Simulation summary

According to r2SCAN, an In atom (bonded to 5 O; 3.16 Å from the defect) at an O vacancy holding one H (charge +1; as H on metal; the missing O was bonded to 1 In and 2 Ga; nearest metals Ga at 1.5 Å, Ga at 2.0 Å, In at 2.5 Å, In at 3.2 Å and Ga at 3.6 Å) in amorphous InGaZnO4 (cooled at 3 K/ps) (remark: such values missed their lab check, which had only other elements; a learned potential made the glass; includes a lasting rearrangement of the glass) has a quadrupole coupling C_Q of ¹¹⁵In of -149 MHz and a field-gradient asymmetry η of 0.84.